DFT results

Compound; Case; Method; Remark; Result
hydroxylated α-cristobalite SiO₂(101) surface (4.9 ≡Si–OH per nm²) with HCl added at 4.9 per nm²; one impact of a neutral 50 eV Ar atom, normal impact, aimed 0.1 Å from the top Si atom, perpendicular distances of the path 1.42 Å to Cl 2.3 Å above the top and 0.07 Å to H 0.8 Å above the top, slab temperature 0 K, depth zero at the host's highest atom, positive into the slab, negative above; r2SCAN molecular dynamics; one trajectory, not a mean; "projectile depth after 27.3 fs -1.93 Å; projectile depth after 33.3 fs -1.32 Å; projectile depth after 79.1 fs 0.02 Å; projectile depth after 199.3 fs -0.76 Å; projectile depth after 354.4 fs -2.24 Å; projectile depth after 501.3 fs -4.33 Å"
bare Mo(110); one impact of a neutral 50 eV Ar atom, incident along the normal, on a line that passes 0.87 Å from Mo at the top and 0.84 Å from Mo 2.1 Å below the top, slab at 0 K, depths below the host's highest atom, negative above it; r2SCAN molecular dynamics; one trajectory, not a mean; "projectile depth after 0.8 fs -4.12 Å; projectile depth after 5 fs -3.47 Å; projectile depth after 9.2 fs -2.82 Å; projectile depth after 13.4 fs -2.17 Å; projectile depth after 17.7 fs -1.52 Å; projectile depth after 23 fs -0.92 Å"
(100)-oriented Si slab with a 2×1 reconstruction and every dimer atom singly terminated by Br; one impact of a neutral 50 eV Ar atom, normal incidence, impact parameter 0.93 Å to Br (2.1 Å above the top) and 0.70 Å to Si (at the top), slab at 0 K, depths below the host's highest atom, negative above it; r2SCAN molecular dynamics; one trajectory, not a mean; "projectile depth after 0.8 fs -5.82 Å; projectile depth after 5 fs -5.17 Å; projectile depth after 9.2 fs -4.52 Å; projectile depth after 13.5 fs -3.87 Å; projectile depth after 18.2 fs -3.24 Å; projectile depth after 20.4 fs -3.00 Å"
rearranged form of amorphous Si3N4 with NH2 and NH; one impact of a neutral 25 eV O atom, incident along the normal, on a line that passes 1.12 Å from N 4.2 Å below the top and 0.41 Å from Si 5.2 Å below the top, slab at 0 K, depths below the host's highest atom, negative above it; r2SCAN molecular dynamics; "one trajectory, not a mean; a learned potential made the glass"; projectile depth after 245.6 fs 4.13 Å
single WS₂ sheet; one impact of a neutral 25 eV Ar atom, normal incidence, aimed 0.1 Å from the highest W atom, path passing 1.77 Å from one top S and 1.80 Å from another, slab at 0 K, depth below the host's highest atom (negative above); r2SCAN molecular dynamics; one trajectory, not a mean; "projectile depth after 1.2 fs -3.27 Å; projectile depth after 7.1 fs -2.62 Å; projectile depth after 13.1 fs -1.97 Å; projectile depth after 19.4 fs -1.33 Å; projectile depth after 27.1 fs -0.70 Å; projectile depth after 38.6 fs -0.22 Å"
bare monoclinic HfO2(-111); one impact of a neutral 25 eV Br atom, incident along the normal, on a line that passes 0.80 Å from O 1.2 Å below the top and 1.59 Å from Hf 1.2 Å below the top, slab at 0 K, depths below the host's highest atom, negative above it; r2SCAN molecular dynamics; one trajectory, not a mean; "projectile depth after 1.2 fs -3.11 Å; projectile depth after 9.2 fs -2.48 Å; projectile depth after 17.3 fs -1.85 Å; projectile depth after 25.3 fs -1.22 Å; projectile depth after 33.5 fs -0.59 Å; projectile depth after 43.7 fs 0.07 Å"